| Crystal | Symmetry | System | Functional | Remark | Indium-115 isotropic HFC constant [MHz] | Anisotropic ¹¹⁵In hyperfine interaction constant b (A∥ = a + 2b) [MHz] |
|---|---|---|---|---|---|---|
| bixbyite In2O3 | Ia-3 | Cr on In's site, charge +1, spin 1, on the In site with 6 O at a mean 2.19 Å, about C2 symmetry, nucleus: In with 6 O at 2.13 to 2.26 Å, 3.33 Å from the atom with the most spin, mean of 2 alike | PBEsol on HSE06 geometries | the isotropic part lacks core polarization | 89.6 | 2.07 |